DFT results

Within HSE06 hybrid DFT, NaO in C2/m, #12 is found to have a theoretical lowest direct bandgap of 4.125 eV.
Be2CdZn2S5 in R3m (+3% biaxial strain in the (11-20) plane) was studied in r²SCAN+D4, where its theoretical lowest direct bandgap equals 2.210 eV.
GeS2 in Fdd2, #43 (under uniaxial strain of +0.8% in the [010] direction) was studied in HSE12s, where its theoretical lowest direct bandgap equals 3.753 eV, its E_strained − E_unstrained equals 0.321 meV per atom and its uniaxial stress σ (positive in tension) equals 0.467 GPa.
In2CdF4 in I4/mmm, #139 (+3.6% isotropic strain within the (001) plane) was studied in HSE06 hybrid DFT, where its theoretical lowest direct bandgap equals 1.864 eV.
Ga4Al3As3Sb4 in R3m, #160 (in the unit cell of Ga4Al3P3Sb4) was studied in HSE06 hybrid DFT, where its theoretical lowest direct bandgap equals 0.402 eV.
InAl3P2As2 in R3m, #160 (+1% isotropic strain within the (0001) plane) was studied in r²SCAN0, where its theoretical lowest direct bandgap equals 3.436 eV, its E_strained − E_unstrained equals 2.525 meV per atom and its mean biaxial stress (tension positive) equals 1.760 GPa.
BaMgO2 in P4/nmm (at 12 GPa) was studied in vdW-DF3-opt2, where its theoretical lowest direct bandgap equals 2.881 eV.
InGa2Al3P6 in P3m1, #156 was studied in HSE06 hybrid DFT, where its theoretical lowest direct bandgap equals 2.009 eV and its harmonic mean of the directional hole effective masses equals 0.387 m0.
Within vdW-DF, NaTaF6 in P42/mcm, #132 is found to have a theoretical lowest direct bandgap of 6.230 eV.
YTlGeI6 in P312, #149 was studied in SOGGA11-X, where its theoretical lowest direct bandgap equals 5.165 eV.
MgZn3S3Te in P3m1, #156 (in the unit cell of CdZn3S3Te) was studied in HISS+SOC, where its theoretical lowest direct bandgap equals 0.977 eV.
In4GaPAs4 in R3m, #160 was studied in HSE06 hybrid DFT, where its theoretical lowest direct bandgap equals 0.523 eV.
Within GGA-PBEsol, CuCdAlS3 in Cm, #8 (+2% isotropic strain within the (001) plane) is found to have a theoretical lowest direct bandgap of 0.678 eV.
Within HSE12s, W2SeS2Te in Cm, #8 (under uniaxial strain of +1% in the [001] direction) is found to have a theoretical lowest direct bandgap of 0.812 eV.
Within HISS, ZnIn2HfO6 in R3, #146 (in the unit cell of ZnIn2GeO6) is found to have a theoretical lowest direct bandgap of 5.476 eV.
Within RS-DDH, Al2PAs in R3m, #160 (ε_biax = +2.25% in the (0001) plane, all other strains zero) is found to have a theoretical lowest direct bandgap of 2.606 eV.